DFT results

| compound | symmetry | method | computed VBM–CBM gap [eV] |
|---|---|---|---|
| barium digermanate (BaGe2O5) | Pbam | hybrid DFT (HSE06) | 2.96 |